TiTaC2 [I41/amd] / r2SCAN meta-GGA / ρ: 9.86 g/cm^3 / decomposition energy ΔEd (compound minus competing phases): -3 meV per atom / cohesive energy: 7.87 eV atom⁻¹ / electronic DOS g(EF): 0.27 per eV per atom
rhombohedral Al3Co4GeNb [No. 160] / r2SCAN meta-GGA / ρ: 6.95 g/cm^3 / decomposition energy ΔEd (compound minus competing phases): 142 meV per atom / cohesive energy: 4.83 eV atom⁻¹ / electronic DOS g(EF): 0.44 per eV per atom